Calculated properties

Crystal, Space group, Case, Theory, Remark, Result
α-cristobalite SiO2(101) surface with 4.9 single silanol groups per nm², -, "band of the O-H stretch of OH bonded to Ru and Si (one mode per cell) at the reacting site before the step O-Ru(C5H5)* + H2O → O-Ru(OH)* + CpH (earlier: RuCp2 binds at O-H and loses Cp as CpH), 1.6 nm² cell", r2SCAN+rVV10, -, mean internuclear distance r of the bonds taking part in the stretch 0.963 Å; Cartesian force constant of the bonded pair projected onto the bond axis 48.7 eV/Å²
8-formula-unit BaZrO3 perovskite supercell with 1 C substituted for Zr, -, "stress-free, space group Cm, pseudocubic axes a ≤ b ≤ c", DFT (PBEsol), the same calculation in PBEsol on the r2SCAN+rVV10 structure missed its lab check, ion-clamped dielectric constant in the a direction 4.62; high-frequency relative permittivity ε∞ in the b direction 4.65; ε∞ along c 4.65
reactant complex of the gas-phase abstraction Ru(cymene)(tmm) + F → Ru(cyclo[C(C(CH3)2)CHCHC(CH3)CHCH])(tmm) + HF, -, "doublet; cymene: p-cymene, tmm: trimethylenemethane", PBE0-D3(BJ)//ωB97X-D3(BJ), not checked against measurements, enthalpy at 298 K with respect to the infinitely separated reactants -205.4 kJ/mol
reaction Ni(tmeda)Cl2* → Ni(CH3N(CH2)CH2CH2N(CH3)CH3)Cl2* + H* on Al/Ni-terminated NiAl(110) precovered with 11.0 H per nm², -, "1.64 nm² cell, tmeda: tetramethylethylenediamine", harmonic transition-state theory on r2SCAN+rVV10//rev-vdW-DF2, "the same calculation in rev-vdW-DF2 missed its lab check on clean surfaces' barriers; may be too fast, as any rise to the separated fragments isn't counted; may be bound too weakly, as this method favours another spin", log10 kf(200 °C) in s⁻¹ -4.5; log10 kf(300 °C) in s⁻¹ -1.6; log10 kf(400 °C) in s⁻¹ 0.4
MgF2, "P42/mnm, no. 136", "rutile-type structure, in shear on (010) along [001], other stresses relaxed", RPBE, not checked against measurements, critical engineering shear strain at the stress peak 33.3 %
HfSiO4, I41/amd, "F on O's site next to a vacancy of O, charge -1, Cs symmetry, atom: the defect's F, with 2 Hf, 1 O and 1 Si as neighbours", HSE06 at r2SCAN's lattice, -, highest single-atom vibrational wavenumber with all other atoms frozen 443 cm^-1
"In2O3(111) (bixbyite, hydroxylated, bridging OH: 3.4 nm⁻²)", -, "Hf atom (in C12H33HfN4; bonded to 4 N, and to O of the surface) of reacted Hf(NEtMe)4 (turned into C12H33HfN4 (with H from the slab, on O)), coverage 0.56 per nm²", PBEsol ΔSCF on r2SCAN+rVV10 geometries, not checked against measurements; other products may be lower; less sure for a transition metal in a compound, Hf 4f7/2 BE shift (ref. Hf bound to 4 N in gaseous TEMAH) 0.17 eV
Al3Sc, "Pm-3m, no. 221", "freestanding (110) thin film (t = 1.3 nm), 9 atomic layers, both faces Al-terminated, with 4.2 O atoms/nm² adsorbed in an ordered layer on the top face", RPBE on rescaled r2SCAN geometries, -, density of states at the Fermi energy per conductor atom 0.472 states/(eV atom)
reaction Co(iPr-dad)2* → Co(iPr-dad)* + iPr-dad* on Co/Si-terminated CoSi(100) precovered with 15.4 Si per nm², -, "1.56 nm² cell, iPr-dad: 1,4-diisopropyl-1,4-diazabutadiene", harmonic transition-state theory on r2SCAN+rVV10//rev-vdW-DF2, "the same calculation in rev-vdW-DF2 missed its lab check on clean surfaces' barriers; the surface itself rearranges; an adsorbed state may be short-lived; the barrier may be far too high, as the path may not begin at the reactant's lowest pose; the energy of spin polarization is rev-vdW-DF2's; the layer is metastable; only an estimate, as no saddle converged; the slab's lower magnetic state isn't used", log10 kf(200 °C) in s⁻¹ 8.0; log10 kf(300 °C) in s⁻¹ 8.6; log10 kf(400 °C) in s⁻¹ 9.0
additional antimony atom in the amorphous La2O3 matrix, -, "charge +3, mean over cells", PBEsol on r2SCAN geometries, "not checked against measurements; a learned potential made the glass; a saddle is unconfirmed; a lower path may be missing; the glass settles at the lowest site, which raises the barrier", barrier to diffuse 10 Å from its lowest-energy site 6.59 eV
short-circuited W(110)/ZrO2(001)/W(110) capacitor with a polar Pca2_1 film, -, "8 cation planes thick, bcc W strained to fit the film, abrupt single-domain model, polarization counted from cubic fluorite, with 1/2 N added for each outermost cation at its top interface, polarized toward the top interface, at the interface that the polarization points toward", r2SCAN+rVV10, not checked against measurements; the film reconstructed here, 2D density of Zr(film)···W(electrode) close contacts 30.0 per nm²; shortest contact distance between film Zr and electrode W atoms 2.80 Å; average Zr(film)–W(electrode) contact distance 3.39 Å
CF2O(a) → CF2(a) + O(a) on the Ir(100) facet, -, -, rev-vdW-DF2, not checked against measurements, "surface reaction energy ΔE, each adsorbate in its own cell -0.25 eV"
TiN(111)–orthorhombic Hf0.5Zr0.5O2–TiN(111) sandwich structure with its oxygen content raised by 5.6 atoms/nm², -, N atom (bonded to 6 Ti at 2.06 to 2.16 Å; 3.0 Å from the defect's centre; 1.1 Å into the electrode from the electrode's outer plane that the polarization points towards) at Cl on O's site (1.5 Å into the orthorhombic Hf0.5Zr0.5O2 from the electrode's outer plane that the polarization points towards) in a stack, PBEsol ΔSCF on r2SCAN geometries, atoms' shifts narrowly missed their lab check; one small model of the interface; the oxide has a head-to-head domain wall, "N 1s binding energy shift with respect to the same atom without the defect -0.07 eV; N 1s chemical shift due to initial-state effects, relative to the same atom in the defect-free system -0.03 eV; final-state component of the N 1s CLS vs. the same atom in the defect-free cell -0.04 eV"
amorphous InGaZnO_x (In/Ga/Zn molar ratio 4/1/1), -, metal atom (of those within 4 Å) whose 1s level changes most at an O vacancy (charge +2), r2SCAN ΔSCF, not checked against measurements; a learned potential made the glass; some sites include a lasting rearrangement of the glass, 1σ spread of the Zn 2p core-level binding-energy shift over 7 sites where that atom is Zn 0.21 eV
alpha-Al2O3, "R-3c, no. 167", "H interstitial defect paired with a Zn-for-Al substitution, charge +1, spin 1/2, about C1 symmetry, nucleus: Al with 6 O at 1.82 to 1.98 Å, 1.89 Å from the atom with the most spin", DD-PBE0 on HSE06 geometries, -, aluminum-27 nuclear quadrupole coupling eQV_zz/h -2.66 MHz; net spin within the atom's Voronoi cell -0.009 electrons
Cd-doped wurtzite ZnS with Cd on 41.7% of cation sites, -, "stress-free, one quasi-random Zn28Cd20S48 cell", r2SCAN+rVV10, not checked against measurements, square of the thickness-mode electromechanical coupling factor kt 1.2 %